Simulation summary

Within DFT (r2SCAN), MgHf2ZrN4 in P4/mmm is found to have a magnetization M of 0.0 Bohr magnetons per atom.